Mg$_{5}$Ni$_{9}$P$_{7}$ in P$\bar{6}$, No. 174 | PBE | lattice constant a: 9.298 Å | lattice constant c: 3.649 Å
Ga$_{2}$AlSb$_{3}$ in C222$_{1}$, No. 20 | r2SCAN | lattice constant a: 6.148 Å | lattice constant b: 18.45 Å | lattice constant c: 6.149 Å | density: 5.065 g/cm³ | mean distance to the nearest neighbour: 2.659 Å
ordered Cd$_{0.5}$Zn$_{0.5}$S$_{0.75}$Se$_{0.25}$ in P3m1, No. 156, +1.2% uniaxial strain along [1-100] | PBEsol | lattice constant a: 4.006 Å | lattice constant c: 13.23 Å | density: 4.835 g/cm³ | mean distance to the nearest neighbour: 2.407 Å | shortest distance from Zn to its first shell of neighbours: 2.318 Å | longest distance from Zn to its first shell of neighbours: 2.436 Å
TaVO$_{5}$ in Cmmm, No. 65 | r2SCAN | lattice constant a: 7.278 Å | lattice constant b: 9.161 Å | lattice constant c: 7.177 Å | density: 4.329 g/cm³ | mean distance to the nearest neighbour: 1.827 Å | shortest distance from O to its first shell of neighbours: 1.782 Å
In3PAs2 in P3m1 | PBEsol | lattice constant a: 4.256 Å | lattice constant c: 10.43 Å | density: 5.328 g/cm³ | mean distance to the nearest neighbour: 2.591 Å
AuNiSe2 in Amm2, at 3 GPa | PBEsol | lattice constant a: 16.87 Å | lattice constant b: 3.761 Å | lattice constant c: 7.505 Å | density: 8.652 g/cm³ | mean distance to the nearest neighbour: 2.366 Å | shortest distance from Se to its first shell of neighbours: 2.300 Å
SnPtS4 in P-3m1 | PBE+D3(BJ) | lattice constant a: 3.614 Å | lattice constant c: 10.66 Å | density: 6.089 g/cm³ | mean distance to the nearest neighbour: 2.485 Å | shortest distance from Pt to its first shell of neighbours: 2.401 Å | longest distance from Pt to its first shell of neighbours: 2.401 Å
Pb$_{3}$ZrTi$_{2}$O$_{9}$ in Pmm2, No. 25, +1.5% uniaxial strain along [100] | PBEsol | lattice constant a: 4.023 Å | lattice constant b: 11.77 Å | lattice constant c: 4.223 Å | density: 7.910 g/cm³ | mean distance to the nearest neighbour: 2.024 Å | shortest distance from Pb to its first shell of neighbours: 2.476 Å
CuInTe$_{2}$, 2D sheet | PBE | lattice constant a: 4.325 Å | mean distance to the nearest neighbour: 2.811 Å | height between the outermost atoms: 3.592 Å
paraelectric LiTaO$_{3}$, -1.5% uniaxial strain along [1-100] | PBEsol | lattice constant a: 5.128 Å | lattice constant c: 13.73 Å | density: 7.451 g/cm³ | mean distance to the nearest neighbour: 1.952 Å | shortest distance from O to its first shell of neighbours: 1.943 Å | longest distance from O to its first shell of neighbours: 1.983 Å [experiment: unstrained LiTaO3 (R3c): density = 7450 kg/m³ (single crystal, trigonal 3m); unstrained LiTaO3 (trigonal, R-3c): a = 5.22, c = 13.763 Å]
ordered AlAs$_{0.5}$Sb$_{0.5}$ in P3m1, No. 156, +1.5% uniaxial strain along [1-100] | PBE | lattice constant a: 4.262 Å | lattice constant c: 6.938 Å | density: 3.852 g/cm³ | mean distance to the nearest neighbour: 2.548 Å | shortest distance from Al to its first shell of neighbours: 2.498 Å | longest distance from Al to its first shell of neighbours: 2.697 Å
SnGe in Pmma, +1.6% uniaxial strain along [100] | PBEsol | lattice constant a: 4.370 Å | lattice constant b: 4.319 Å | lattice constant c: 6.108 Å | density: 5.512 g/cm³ | mean distance to the nearest neighbour: 2.599 Å | shortest distance from Sn to its first shell of neighbours: 2.648 Å
ZrTa4C5 in C2/m | PBE | lattice constant a: 10.60 Å | lattice constant b: 3.194 Å | lattice constant c: 7.830 Å | density: 12.60 g/cm³ | mean distance to the nearest neighbour: 2.235 Å | β of the conventional cell: 119.5 °
cubic PbHfO$_{3}$ in Pm$\bar{3}$m, No. 221, at 4 GPa, started as Pmmm | PBEsol | lattice constant a: 4.078 Å | density: 10.62 g/cm³ | mean distance to the nearest neighbour: 2.208 Å | shortest distance from Pb to another atom: 2.884 Å
Li$_{2}$Co$_{3}$F$_{8}$ in R$\bar{3}$m, No. 166, at 2 GPa | rev-vdW-DF2 | lattice constant a: 5.798 Å | lattice constant c: 14.80 Å | density: 3.962 g/cm³ | mean distance to the nearest neighbour: 1.993 Å | shortest distance from Co to its first shell of neighbours: 2.024 Å | longest distance from Co to its first shell of neighbours: 2.026 Å
Sr2NbSnO6 in P4/mmm, at 2 GPa | PBEsol | lattice constant a: 4.033 Å | lattice constant c: 8.116 Å | density: 6.073 g/cm³ | mean distance to the nearest neighbour: 2.178 Å | mean distance from the Sn site to its 6 nearest neighbours: 2.031 Å